linear response in PBEsol gives hexagonal Pd2As an EPC constant λ of 0.81. linear response in PBEsol predicts that LaRhSbO (P4/nmm, tetragonal) has an EPC constant λ of 0.36. linear response in PBEsol predicts that Tc2Os (P63/mmc) has an EPC constant λ of 0.64. linear response in PBEsol predicts that Ni6GaTe2 (I4mm) has an EPC constant λ of 0.21.